[HSE06] intermetallic RuCu8Al3 (P3m1, #156), neutral Al-on-Cu antisite defect (Al_Cu) (site 2 of 8), 36-atom supercell: density of states N(E) averaged over approximately E_F ± 0.4 eV = 0.307 states/eV per atom
[r2SCAN] intermetallic RuIr2Cu2Al4 (C2, #5), Mn-for-Ru substitution (Mn_Ru), on 1 of 4 sublattice sites: energy of substitution = -0.73 eV
[LDA] Zn2Ga2Al3 (C2/m) (remark: doubtful: it includes the strain energy of another functional's geometry): E_f = 0.04 eV atom⁻¹
[DD-RSH-CAM] β-YDS, La-for-Y substitution (La_Y), on 1 of 6 sublattice sites: calculated largest eigenvalue gap in the neighborhood of the Fermi level = 8.682 eV, calculated occupied-unoccupied gap = 8.682 eV
[vdW-DF2] intermetallic MgZr2Mo (P4/mmm, #123), neutral H at an interstitial site (H_i), 32-atom supercell, elemental reference states (remark: doubtful: it includes the strain energy of another functional's geometry): energy of formation = -0.45 eV
[MACE-MPA-0 (machine-learned potential)] Rb2PdN2O4Cl2 (Cmce, #64), S-for-O substitution (S_O), on 1 of 16 sublattice sites (remark: doubtful: it relaxed to a cell whose proportions differ from the given one's by over 8%): energy of substitution = 2.40 eV
[r2SCAN] D022 niobium trialuminide(100) slab, t_film = 7.6 Å: workfunction = 4.37 eV
[PBEsol] gold (Au) (R-3m, #166), (0001) face, t_film = 7.1 Å: density of states N(E) averaged over approximately E_F ± 0.2 eV = 0.322 states/eV per atom